First-principles data

formula, space group, functional, result
CaNi2Pt, "R-3m, rhombohedral", r²SCAN, ρλ along the worst axis 19.3 ×10⁻¹⁶ Ω m²; current spin polarization 15 %
inverse Heusler Fe2CoAl, -, r²SCAN, "ħω_p (intraband, unscreened) 6.35 eV; lowest plasmon energy ħω_pl 17.06 eV; Q_LSP (−ε′/ε″) at 633 nm 0.14; solar absorptance α_s (opaque) 38 %; T_lum (film thickness 10 nm) 21 %; ⟨ε_2^inter⟩ (800–2500 nm) 11"
TiMo2GaC2, P63/mmc, r²SCAN, imaginary part of the interband dielectric function at 3 eV 17; imaginary part of the interband dielectric function at 5 eV 13
SnIrS4, P2/m, r²SCAN+rVV10, single-crystal elastic constant C11 167 GPa; single-crystal elastic constant C12 58.0 GPa; single-crystal elastic constant C13 17.7 GPa; single-crystal elastic constant C22 148 GPa; single-crystal elastic constant C23 27.7 GPa; single-crystal elastic constant C33 54.7 GPa